Calculated properties

crystal & symmetry & case & method & remark & result \\
\hline
corundum (Al$_2$O$_3$) & - & Cl-La pair (Cl$_\text{O}$–La$_\text{Al}$), charge 0, spin 1/2, about C1 symmetry, nucleus: Cl with 3 Al at 2.13 to 2.25 Å and 1 La at 2.61 Å, part of the defect, 2.61 Å from the atom with the most spin & r2SCAN on HSE06 geometries & this charge is never the stable one; the isotropic part lacks core polarization; in a test radical the isotropic part was over 25% off the all-electron value & isotropic part of the ³⁵Cl hyperfine interaction 0.62 MHz; b(³⁵Cl) (with A∥ = a + 2b) -0.31 MHz \\
P-3m1 hexagonal La$_2$O$_3$ (01$\bar{1}$1) film, free-standing, 6 cation layers & - & Miller indices referred to a 3.9 × 3.9 × 6.1 Å cell, 2×1 surface cell, 3 HF adsorbed per 55 Å² cell on each surface & r2SCAN+rVV10 & not checked against measurements; sensitive to the arrangement of H; the k-mesh can miss a band edge & ionisation energy I (mean of top and bottom faces) 5.72 eV; electron affinity averaged over both surfaces 1.46 eV; theoretical VBM–CBM gap (counting any surface states) 4.25 eV \\
surface formed by adsorbing HBr on bare rutile GeO$_2$(110) at an areal density of 2.8 nm⁻² & - & lateral cell area of 1.07 nm² & r2SCAN+rVV10 & sensitive to the slab's thickness & Q$_{Bader}$ (mean) of added Br bound to 1 Ge -0.49 e; mean Br-Ge bond length for added Br bonded to 1 Ge 2.413 Å \\
zircon-type HfSiO$_4$ & - & Al-H pair (Al$_\text{Si}$–H$_\text{i}$), charge -1, spin 1/2, about C1 symmetry, nucleus: Al with 4 O at 1.73 to 1.75 Å and 1 H at 1.93 Å, part of the defect, 1.93 Å from the atom with the most spin & r2SCAN on HSE06 geometries & this charge is never the stable one; the isotropic part lacks core polarization & ²⁷Al Fermi contact coupling A$_{iso}$ -25.4 MHz; axial part b of the aluminum-27 hyperfine interaction (A∥ = A$_{iso}$ + 2b) 2.21 MHz \\
bilayer of α-In2Se3-type Al2Te3 (fourfold side down) sliding from AbBcA BcCaB to AbBcA CaAbC stacking & - & site letters run upward through the stack, cations lowercase and anions uppercase & optB86b-vdW & not checked against measurements; rough, as the gap is nearly or fully closed; sensitive to the choice of valence shells; a change to the β form may be easier than sliding & sliding barrier (out of AbBcA BcCaB stacking) 25.48 meV per unit cell; sliding barrier per area (out of AbBcA BcCaB stacking) 1.759 meV/Å²; sliding barrier (out of AbBcA CaAbC stacking) 16.64 meV per unit cell \\
cubic Al$_2$Au & Fm$\bar{3}$m & Y in solid solution, rich limits from the elemental reference phases or the onset of spontaneous vacancy formation, neglecting secondary compound phases & optB86b-vdW on r2SCAN geometries & the same calculation in r2SCAN missed its lab check; may not be converged with the cell's size; this route is in doubt & Au-rich equilibrium activation enthalpy of diffusion via V_Al, with its most stable site as the zero of energy 1.48 eV; equilibrium activation energy for diffusion by the Al vacancy mechanism, relative to its most stable site (Al-rich limit) 2.14 eV \\
gaseous GaMe2(NCO) & - & name: (isocyanato)dimethylgallium & binary-encounter-Bethe (BEB) theory on G0W0 levels//ωB97X-D3(BJ) & not checked against measurements & total electron-impact ionization cross section Q$_{ion}$(100 eV) 13.8 Å²; total electron-impact ionization cross section Q$_{ion}$(200 eV) 11.4 Å²; total electron-impact ionization cross section Q$_{ion}$(500 eV) 7.08 Å²; total electron-impact ionization cross section Q$_{ion}$(1000 eV) 4.43 Å² \\
4H-SiC & - & Si-site Ir (Ir$_\text{Si}$), polytype: 4H, defect charge: 0, total spin: 1/2, Si site: hexagonal, approx. defect point group: Cs & hybrid DFT (HSE06) & - & total carbon spin population 0.40 electrons; total iridium spin population 0.40 electrons; total silicon spin population 0.21 electrons \\